Calculations on TiCoZn [#99] with r²SCAN yield a magnetic moment of 0.15 μB per atom.

Calculations on MnPdCl6 [#162] with r2SCAN+U+rVV10 yield a magnetic moment of 0.00 μB per atom.

With r²SCAN, we obtain for CoPd6Cu [#12] a magnetic moment of 0.46 μB per atom.

Calculations on La5Ni [Cmcm] with r²SCAN yield a magnetic moment of 0.00 μB per atom.